{"formula": "normal spinel magnesium aluminium oxide", "case": "-3% (110) biaxial strain, out-of-plane dimension fixed", "xc": "PET-OMAD-S (machine-learned potential)", "strain energy [meV atom⁻¹]": 25.43, "direction-averaged in-plane stress σ_ip (positive for tension) [GPa]": -15.19}
{"formula": "hexagonal RbAlPH", "sg": "P63mc", "case": "+3% (0001) biaxial strain, out-of-plane dimension fixed", "xc": "LDA", "strain energy [meV atom⁻¹]": 13.33, "direction-averaged in-plane stress σ_ip (positive for tension) [GPa]": 3.478}
{"formula": "tetragonal lead diselenide", "sg": "I4/mcm", "case": "+1.5% (001) biaxial strain, out-of-plane dimension fixed", "xc": "PET-MAD-S 1.6 (machine-learned potential)", "strain energy [meV atom⁻¹]": 4.211, "direction-averaged in-plane stress σ_ip (positive for tension) [GPa]": 1.588}
{"formula": "Ga3P2As", "sg": "P3m1", "case": "-1.5% biaxial strain in the (0001) plane", "xc": "PBEsol", "strain energy [meV atom⁻¹]": 5.875, "direction-averaged in-plane stress σ_ip (positive for tension) [GPa]": -2.927}
{"formula": "zinc-blende BP", "sg": "F-43m", "case": "-2% uniaxial strain along [110]", "xc": "r²SCAN+D3(BJ)-ATM", "strain energy [meV atom⁻¹]": 6.107, "tension-positive uniaxial stress [GPa]": -8.597}
{"formula": "rhombohedral ordered Mg0.4Cd0.6S", "sg": "R-3m", "case": "under biaxial strain of -1% in the (10-10) plane", "xc": "PBEsol", "strain energy [meV atom⁻¹]": 1.807, "direction-averaged in-plane stress σ_ip (positive for tension) [GPa]": -1.559}
{"formula": "rhombohedral potassium lanthanum sulfide", "sg": "R-3m", "case": "ε = +3% along [1-100], all other strain components zero", "xc": "PBEsol+D3", "strain energy [meV atom⁻¹]": 6.494, "tension-positive uniaxial stress [GPa]": 2.426}
{"formula": "hexagonal RbScTe2", "sg": "P63/mmc", "case": "under biaxial strain of -0.8% in the (0001) plane", "xc": "LDA", "strain energy [meV atom⁻¹]": 1.074, "direction-averaged in-plane stress σ_ip (positive for tension) [GPa]": -0.551}
{"formula": "orthorhombic Cs2TlCl3", "sg": "Immm", "case": "under biaxial strain of +0.75% in the (001) plane", "xc": "PBEsol", "strain energy [meV atom⁻¹]": 0.344, "direction-averaged in-plane stress σ_ip (positive for tension) [GPa]": 0.193}
{"formula": "LiNbO3-type lithium metatantalate", "case": "under biaxial strain of +3% in the (0001) plane", "xc": "PBEsol", "strain energy [meV atom⁻¹]": 12.07, "direction-averaged in-plane stress σ_ip (positive for tension) [GPa]": 6.213}
{"formula": "tetragonal BaYSe2F", "sg": "P4/mmm", "case": "under biaxial strain of -3% in the (001) plane", "xc": "BEEF-vdW", "strain energy [meV atom⁻¹]": 23.70, "direction-averaged in-plane stress σ_ip (positive for tension) [GPa]": -4.744}
{"formula": "MgAgAs-type TiPtGe", "case": "under biaxial strain of -1.5% in the (110) plane", "xc": "MACE-MPA-0 (machine-learned potential)", "strain energy [meV atom⁻¹]": 6.374, "direction-averaged in-plane stress σ_ip (positive for tension) [GPa]": -3.873}
{"formula": "trigonal Ga2AlN3", "sg": "P3m1", "case": "+1.5% uniaxial deformation along [0001]", "xc": "rVV10", "strain energy [meV atom⁻¹]": 2.769, "tension-positive uniaxial stress [GPa]": 5.230}
{"formula": "tetragonal hafnium(IV) oxide", "sg": "P42/nmc", "case": "under biaxial strain of -1.2% in the (001) plane", "xc": "PBEsol", "strain energy [meV atom⁻¹]": 6.447, "direction-averaged in-plane stress σ_ip (positive for tension) [GPa]": -7.703}
{"formula": "cubic MgScCu2", "sg": "Fm-3m", "case": "under biaxial strain of +2% in the (111) plane", "xc": "SevenNet-l3i5 (machine-learned potential)", "strain energy [meV atom⁻¹]": 5.543, "direction-averaged in-plane stress σ_ip (positive for tension) [GPa]": 2.749}
{"formula": "rhombohedral MgHg2ZnSe4", "sg": "R3m", "case": "ε = +2.4% along [0001], all other strain components zero", "xc": "r2SCAN", "strain energy [meV atom⁻¹]": 4.238, "tension-positive uniaxial stress [GPa]": 2.079}